Simulation summary

| Formula | Symmetry | System | Theory | Remark | net spin moment [μB per atom] | experiment |
|---|---|---|---|---|---|---|
| Co2AgCu | R-3m | spins up-up-down-down | r2SCAN | - | 0.00 | - |
| TaFeNi2 | I4/mmm, no. 139 | - | r2SCAN | - | 0.55 | - |
| ScFe3B2 | P6/mmm, no. 191 | - | PBEsol | - | 0.51 | - |
| Ti2Cu3 | I4/mmm | - | optB88-vdW | - | 0.17 | - |
| VNb2WSe8 | Pmm2, no. 25 | - | HSE06+D3(BJ) | doubtful | 0.22 | - |
| RuCo3Ni3 | R3m, no. 160 | biaxially strained by +2.25% in the (0001) plane | r2SCAN+rVV10 | - | 1.25 | - |
| FePd2Au | P4/mmm, no. 123 | ↑↑↓ spin order | PBEsol+SOC | - | 0.29 | - |
| Na2HgMnCl6 | R3, no. 146 | - | LDA | - | 0.50 | - |
| UFeSe3 | Cmcm, no. 63 | - | LDA | - | 0.40 | - |
| PbRhF6 | R-3m, no. 166 | - | r2SCAN+rVV10 | - | 0.13 | - |
| VAu4 | I4/m | spins up-up-down | LDA | - | 0.12 | VAu4 (I4/m): saturation moment per atom = 0.2 μB (approximate, one of several experimental values) |
| Ni2GeO4 | Fd-3m | at 7.5 GPa | PBEsol+SOC | - | 0.57 | - |
| Fe6In2SnPb3 | Imm2 | at 9 GPa | r2SCAN | not the ground state | 1.11 | - |
| TaWIr3Co3 | Amm2 | at 10 GPa | PBEsol | - | 0.00 | - |
| PdNi2Zn | P4/mmm, no. 123 | lattice fixed to that of PdNi2Al | AM05 | - | 0.27 | - |
| Ir2CoPt | P4mm, no. 99 | FM configuration | rVV10 | - | 0.39 | - |
| K2VFCl4 | P4/mmm, no. 123 | - | r2SCAN | - | 0.25 | - |
| paramelaconite (Cu4O3) | - | - | PBEsol | - | 0.13 | - |
| LiLa2FeO6 | R-3, no. 148 | biaxially strained by -3% in the (11-20) plane | r2SCAN | not the ground state | 0.30 | - |
| CoAu2Al2 | I4/mmm | - | LDA | - | 0.32 | - |
| Mn3Sn | P6_3/mmc, no. 194 | [0001]–[1-100] shear strain: +2.4% | HISS | - | 2.79 | - |
| Mn2GeSe4 | I-42m, no. 121 | -2.4% axial strain in the [001] direction | HSE06 | - | 0.00 | - |
| Ta2RhAuCo2Cd2 | P-4m2, no. 115 | biaxially strained by +3% in the (110) plane | r2SCAN | - | 0.25 | - |
| NaFeO6I | P312, no. 149 | under 5 GPa pressure | M08-SO | - | 0.22 | - |